DFT results

monoclinic SnVHf₂Se₈ (space group P2/m), sheet, number of layers: 1 by r2SCAN+D3(BJ) (remark: not the ground state) => WF 5.91 eV
TaIr2 (space group Cmmm), (010) surface, 6.0 Å film by r²SCAN => WF 5.04 eV
hexagonal Fe₆MnGe₆ (space group P6/mmm), (10-11) face, t_film = 7.5 Å by r²SCAN (remark: doubtful) => WF 4.50 eV
tetragonal Fe₂V₃ (space group P4/mmm), (101) face, t_film = 11.2 Å by r²SCAN (remark: doubtful) => WF 4.05 eV
Sc2NiAs, (010) film, about 9 Å thick (on the ordered crystal's own axes), with Pt for the outermost Ni by HSE06 (remark: doubtful) => WF 4.09 eV
Mo2S2SeTe, Br substituting for Se in a sheet, 1 in 6 by LDA (remark: doubtful) => WF 3.85 eV
hexagonal CuAu₃ (space group P6₃/mmc), (0001) face, t_film = 11.7 Å by r²SCAN => WF 5.19 eV
TaMo, (001) film, about 11 Å thick ({110} on the underlying cubic axes), with W for the outermost Ta by r²SCAN => WF 4.70 eV
tetragonal AuMoZr₂ (space group P4/mmm), (110) face, t_film = 9.6 Å by HSE03+SOC => WF 4.14 eV
trigonal In₃Pt₂ (space group P-3m1), (0001) face, t_film = 16.6 Å by r²SCAN (remark: doubtful) => WF 4.16 eV
trigonal VLaN₂ (space group P3₁21), (10-10) face, t_film = 16.0 Å by PBEsol => WF 3.26 eV
ZrTi4 (space group I4/m), (101) surface, 10.5 Å film by HSE06 => WF 3.55 eV
tetragonal RuThSi₃ (space group I4mm), (100) face, t_film = 6.3 Å by HSE06 => WF 4.04 eV
Co₂Ir₃W, (110) film, thickness: approx. 8 Å, indexing: ordered cell, substitution: Cu for outermost Co by HISS (remark: doubtful: the run may have ended in a false, metastable or unconverged electronic or spin state) => WF 4.79 eV
rhombohedral Al₂PtSr (space group R-3m), (11-20) face, t_film = 10.8 Å by r²SCAN => WF 3.66 eV
AlAg₃, (11-20) film, ~9 Å thick by r²SCAN (remark: doubtful) => WF 4.26 eV